Computed values

According to PBEsol, Pr2Zr2O5S2 [I4/mmm] (-3% biaxial strain in the (001) plane) has an average volume per atom of 16.5 Å³/atom.